Simulation summary

Calculations on Mg2AsN3 [Cmc21] with hybrid DFT (HSE06) yield a calculated direct band gap of 4.22 eV and a calculated band gap with SOC of 4.10 eV.
With DFT (r2SCAN), we obtain for CrSi2-type TaGe2 a formation energy from the elements of -0.20 eV atom⁻¹.